Relaxed structures from a DFT study of these cases:
- Ir in place of one Co atom 0.2 Å below the Al/Co-terminated CoAl(110) surface
- Ir in place of one Co atom 2.1 Å below the Al/Co-terminated CoAl(110) surface
- Ir in place of one Co atom 4.1 Å below the Al/Co-terminated CoAl(110) surface

They can include metastable forms, forms that only their symmetry keeps from distorting, and reference structures, such as a clean host or a free molecule. Many lattices were held, and may come from another functional. Learned potentials proposed many of the starting structures, and made any amorphous part.

A slab (36 Al, 35 Co and 1 Ir atoms), relaxed in rev-vdW-DF2 with the first 24 atoms held:
72
Lattice="8.509 0 0 -2.8363 8.0223 0 0 0 23.5" pbc="T T F"
Al 0 0 5.5
Co 6.145 0.669 5.5
Al 3.782 1.337 5.5
Co 1.418 2.006 5.5
Al -0.945 2.674 5.5
Co 5.2 3.343 5.5
Al 2.836 4.011 5.5
Co 0.473 4.68 5.5
Al -1.891 5.348 5.5
Co 4.255 6.017 5.5
Al 1.891 6.685 5.5
Co -0.473 7.354 5.5
Co 4.255 0 7.506
Al 1.891 0.669 7.506
Co -0.473 1.337 7.506
Al 5.673 2.006 7.506
Co 3.309 2.674 7.506
Al 0.945 3.343 7.506
Co -1.418 4.011 7.506
Al 4.727 4.68 7.506
Co 2.364 5.348 7.506
Al 0 6.017 7.506
Co -2.364 6.685 7.506
Al 3.782 7.354 7.506
Al 0 0 9.503
Co 6.146 0.669 9.512
Al 3.782 1.338 9.505
Co 1.418 2.006 9.512
Al -0.945 2.674 9.506
Co 5.201 3.343 9.512
Al 2.837 4.011 9.506
Co 0.473 4.679 9.512
Al -1.891 5.348 9.506
Co 4.255 6.016 9.512
Al 1.891 6.685 9.505
Co -0.472 7.354 9.512
Co 4.255 0 11.504
Al 1.892 0.669 11.525
Co -0.471 1.334 11.505
Al 5.674 2.007 11.527
Co 3.31 2.675 11.508
Al 0.946 3.343 11.529
Co -1.417 4.011 11.509
Al 4.728 4.679 11.529
Co 2.364 5.347 11.508
Al 0 6.016 11.527
Co -2.364 6.688 11.505
Al 3.782 7.353 11.525
Al 0.001 0 13.53
Co 6.145 0.666 13.508
Al 3.784 1.335 13.522
Co 1.423 2.004 13.509
Al -0.938 2.659 13.515
Co 5.189 3.338 13.51
Al 2.837 4.011 13.532
Co 0.485 4.685 13.509
Al -1.896 5.364 13.515
Co 4.252 6.018 13.509
Al 1.89 6.688 13.522
Co -0.471 7.356 13.508
Co 4.255 0 15.441
Co 3.312 2.658 15.443
Co 2.363 5.364 15.443
Co -0.463 1.321 15.452
Ir -1.417 4.011 15.531
Co 6.138 6.702 15.453
Al 1.893 0.666 15.656
Al 5.649 1.96 15.691
Al 1.001 3.331 15.687
Al 4.674 4.691 15.687
Al 0.026 6.062 15.69
Al 3.781 7.356 15.656

A slab (36 Al, 35 Co and 1 Ir atoms), relaxed in rev-vdW-DF2 with the first 24 atoms held:
72
Lattice="8.509 0 0 -2.8363 8.0223 0 0 0 23.5" pbc="T T F"
Al 0 0 5.5
Co 6.145 0.669 5.5
Al 3.782 1.337 5.5
Co 1.418 2.006 5.5
Al -0.945 2.674 5.5
Co 5.2 3.343 5.5
Al 2.836 4.011 5.5
Co 0.473 4.68 5.5
Al -1.891 5.348 5.5
Co 4.255 6.017 5.5
Al 1.891 6.685 5.5
Co -0.473 7.354 5.5
Co 4.255 0 7.506
Al 1.891 0.669 7.506
Co -0.473 1.337 7.506
Al 5.673 2.006 7.506
Co 3.309 2.674 7.506
Al 0.945 3.343 7.506
Co -1.418 4.011 7.506
Al 4.727 4.68 7.506
Co 2.364 5.348 7.506
Al 0 6.017 7.506
Co -2.364 6.685 7.506
Al 3.782 7.354 7.506
Al 0.001 0 9.508
Co 6.143 0.675 9.507
Al 3.779 1.336 9.506
Co 1.418 2.006 9.512
Al -0.943 2.675 9.506
Co 5.202 3.336 9.507
Al 2.836 4.011 9.508
Co 0.474 4.68 9.514
Al -1.889 5.349 9.509
Co 4.255 6.017 9.507
Al 1.89 6.685 9.509
Co -0.474 7.353 9.514
Co 4.248 0.004 11.512
Al 1.888 0.668 11.528
Co -0.471 1.345 11.511
Al 5.673 2.005 11.535
Co 3.308 2.666 11.51
Al 0.949 3.343 11.528
Co -1.411 4.007 11.512
Al 4.738 4.651 11.494
Co 2.357 5.346 11.511
Al 0 6.017 11.531
Co -2.357 6.687 11.511
Al 3.772 7.382 11.494
Al 0.026 0.044 13.55
Co 6.14 0.678 13.525
Al 3.783 1.338 13.542
Co 1.419 2.005 13.517
Al -0.946 2.673 13.542
Co 5.206 3.333 13.525
Al 2.811 3.967 13.55
Co 0.48 4.67 13.52
Ir 4.255 6.017 13.535
Co -0.478 7.363 13.52
Al -1.837 5.333 13.551
Al 1.838 6.7 13.55
Co 4.245 0.01 15.474
Co -0.473 1.352 15.473
Co 3.31 2.659 15.473
Co -1.408 4 15.474
Co 2.355 5.346 15.481
Co -2.354 6.687 15.481
Al 1.883 0.668 15.676
Al 5.673 2.005 15.67
Al 0.954 3.342 15.676
Al 4.737 4.652 15.743
Al 0 6.016 15.674
Al 3.773 7.381 15.743

A slab (36 Al, 35 Co and 1 Ir atoms), relaxed in rev-vdW-DF2 with the first 24 atoms held:
72
Lattice="8.509 0 0 -2.8363 8.0223 0 0 0 23.5" pbc="T T F"
Al 0 0 5.5
Co 6.145 0.669 5.5
Al 3.782 1.337 5.5
Co 1.418 2.006 5.5
Al -0.945 2.674 5.5
Co 5.2 3.343 5.5
Al 2.836 4.011 5.5
Co 0.473 4.68 5.5
Al -1.891 5.348 5.5
Co 4.255 6.017 5.5
Al 1.891 6.685 5.5
Co -0.473 7.354 5.5
Co 4.255 0 7.506
Al 1.891 0.669 7.506
Co -0.473 1.337 7.506
Al 5.673 2.006 7.506
Co 3.309 2.674 7.506
Al 0.945 3.343 7.506
Co -1.418 4.011 7.506
Al 4.727 4.68 7.506
Co 2.364 5.348 7.506
Al 0 6.017 7.506
Co -2.364 6.685 7.506
Al 3.782 7.354 7.506
Al 0 0 9.511
Co 6.153 0.671 9.514
Al 3.771 1.366 9.476
Co 1.41 2.011 9.516
Al 7.561 2.674 9.51
Co 5.203 3.352 9.516
Al 2.836 4.011 9.517
Co 0.47 4.671 9.516
Al -1.889 5.349 9.51
Co 4.263 6.012 9.516
Al 1.902 6.656 9.476
Co -0.48 7.351 9.514
Ir 4.254 0 11.535
Al 1.839 0.686 11.545
Co 8.031 1.345 11.525
Al 5.697 2.052 11.545
Co 3.304 2.685 11.531
Al 0.947 3.344 11.544
Co -1.418 4.011 11.525
Al 4.725 4.679 11.544
Co 2.369 5.338 11.531
Al -0.025 5.971 11.545
Co -2.359 6.678 11.525
Al 3.834 7.337 11.545
Co 6.15 0.67 13.542
Co 1.407 2.013 13.541
Co 5.202 3.355 13.541
Co 0.47 4.668 13.541
Co 4.265 6.01 13.541
Co -0.478 7.353 13.542
Al 0 0.001 13.555
Al 3.769 1.369 13.61
Al 7.557 2.672 13.557
Al 2.836 4.012 13.56
Al -1.885 5.35 13.557
Al 1.902 6.654 13.611
Co 4.254 0 15.502
Co 8.031 1.334 15.474
Co 3.302 2.694 15.5
Co -1.419 4.011 15.474
Co 2.37 5.329 15.5
Co -2.36 6.689 15.474
Al 1.889 0.672 15.682
Al 5.671 2.008 15.683
Al 0.936 3.339 15.691
Al 4.736 4.684 15.691
Al 0 6.014 15.683
Al 3.783 7.35 15.682
